Q: What does r2SCAN+rVV10 give for the reaction TaCl5 → TaCl4* + Cl* at a full inhibitor layer of aniline (bound by aniline → C6H6N* + ½ H2; 2.6 per nm²) on bare (110) face of molybdenum (supercell area of 1.54 nm²) (remark: not checked against measurements; an unconfirmed saddle; the inhibitors move aside, over an unknown barrier)?
A: The apparent activation energy relative to the separated reactants is 0.74 eV and the E$_{TS}$ − E$_{IS}$, with the adsorbed state as initial state (IS) is 1.83 eV.

Q: What does RPA+rSE@PBEsol//r2SCAN+rVV10 give for SiMe3Cl adsorbed on β-Si3N4(0001) with 6.0 OH and 6.0 NH per nm² (associative (non-dissociative) adsorption at 0.67 nm⁻²) (remark: not checked against measurements; the surface is metastable, as it has a lower form)?
A: The binding energy to the surface (negative if bound) is -0.40 eV.

Task: estimate the PBEsol (partly with r2SCAN force constants) + T-matrix and Boltzmann transport result for N$_\text{O}$ in m-ZrO$_{2}$ (threefold-coordinated O site, -1 charge state, free-carrier scattering neglected, defect concentration 1×10²⁰ cm⁻³) (remark: the same calculation in r2SCAN missed its lab check on dopants that give free carriers; the host's anharmonic force constants fit less well than usual).
Answer: mean inverse phonon lifetime at 1.5 THz from the defect mass difference alone 0.00030 ns⁻¹, mean inverse phonon lifetime at 2 THz from the defect mass difference alone 0.0010 ns⁻¹, mean inverse phonon lifetime at 3 THz from the defect mass difference alone 0.0079 ns⁻¹, mean inverse phonon lifetime at 4 THz from the defect mass difference alone 0.12 ns⁻¹, mean inverse phonon lifetime at 6 THz from the defect mass difference alone 0.65 ns⁻¹ and mean inverse phonon lifetime at 8 THz from the defect mass difference alone 2.9 ns⁻¹

Task: estimate the r²SCAN result for an O atom (bonded to 1 In, 1 Ga and 2 Zn; 3.80 Å from the defect) at interstitial H (charge -1; as a hydroxyl; nearest metals Zn at 2.5 Å, Zn at 2.5 Å, Zn at 2.5 Å, Ga at 3.2 Å and Ga at 3.2 Å) in amorphous InGaZnO_x (In/Ga/Zn molar ratio 1/2/1) (remark: such values missed their lab check; a learned potential made the glass; metals trap two of the electrons, and in HSE06 such forms are almost never as stable as charge +1; includes a lasting rearrangement of the glass).
Answer: ¹⁷O NMR quadrupolar coupling parameter C_Q -2.86 MHz and quadrupolar asymmetry 0.45